First-principles data

[r2SCAN meta-GGA] Ca2MgCu3 (P6_3/mmc, hexagonal): average interband contribution to Im(ε) in the 800–2500 nm range = 44
[r2SCAN meta-GGA] Hf3NiBe2Al3 (P-62m, hexagonal): average interband contribution to Im(ε) in the 800–2500 nm range = 26
[r2SCAN meta-GGA] TiCo2Au (P4/mmm, tetragonal): average interband contribution to Im(ε) in the 800–2500 nm range = 27
[r2SCAN meta-GGA] Mg3MoPd12 (P4/mmm): average interband contribution to Im(ε) in the 800–2500 nm range = 61
[r2SCAN meta-GGA] SrZrTiIr2 (I-4m2): average interband contribution to Im(ε) in the 800–2500 nm range = 21
[r2SCAN meta-GGA] NbZnGa (P4/nmm, tetragonal): average interband contribution to Im(ε) in the 800–2500 nm range = 33
[r²SCAN+rVV10] Ba3Pt2Sb3 (Cmcm, orthorhombic): average interband contribution to Im(ε) in the 800–2500 nm range = 13
[r2SCAN meta-GGA] Zr2PdAl6 (P-3m1, trigonal): average interband contribution to Im(ε) in the 800–2500 nm range = 43
[r2SCAN meta-GGA] V12GaAs3 (Pmmm): average interband contribution to Im(ε) in the 800–2500 nm range = 47
[r2SCAN meta-GGA] Y3RuAl3Si2 (P-62m, hexagonal): average interband contribution to Im(ε) in the 800–2500 nm range = 20
[r²SCAN+rVV10] Y4SnGeTe2 (I-4m2, tetragonal): average interband contribution to Im(ε) in the 800–2500 nm range = 15
[r2SCAN meta-GGA] CaTaIr (P4/nmm, tetragonal): average interband contribution to Im(ε) in the 800–2500 nm range = 13
[r2SCAN meta-GGA] MgTa2Pd9 (I4/mmm): average interband contribution to Im(ε) in the 800–2500 nm range = 37
[r2SCAN meta-GGA] Ca3YZr2As6 (C2/m, monoclinic): average interband contribution to Im(ε) in the 800–2500 nm range = 12
[r2SCAN meta-GGA] Rh2FeGa (P4/mmm, tetragonal): average interband contribution to Im(ε) in the 800–2500 nm range = 29
[r2SCAN meta-GGA] Ru2AlP (P4/mmm, tetragonal): average interband contribution to Im(ε) in the 800–2500 nm range = 9.8
[r2SCAN meta-GGA] SrNiSiN (P4/nmm, tetragonal): average interband contribution to Im(ε) in the 800–2500 nm range = 12
[r2SCAN meta-GGA] Y4Rh2Pd (I-42d): average interband contribution to Im(ε) in the 800–2500 nm range = 36
[r2SCAN meta-GGA] Ag5Au6In (Immm, orthorhombic): average interband contribution to Im(ε) in the 800–2500 nm range = 16
[r²SCAN+rVV10] Sr3Ag2As4 (C2/m, monoclinic): average interband contribution to Im(ε) in the 800–2500 nm range = 17
[r2SCAN meta-GGA] ScRuRh2B (P4/mmm, tetragonal): average interband contribution to Im(ε) in the 800–2500 nm range = 24
[r2SCAN meta-GGA] Nb12Sn3Ge (Pmmm, orthorhombic): average interband contribution to Im(ε) in the 800–2500 nm range = 45
[r²SCAN+rVV10] La3GeSe2 (Immm): average interband contribution to Im(ε) in the 800–2500 nm range = 4.3
[r2SCAN meta-GGA] Ti2Zn2GaAl (P-6m2, hexagonal): average interband contribution to Im(ε) in the 800–2500 nm range = 29